Compound & Space group & Functional & Phonon energy below which half of the resistivity at 77 K lies [meV] \\
\hline
Rb2Au3 & Immm, #71 & r2SCAN meta-GGA & 6.5 \\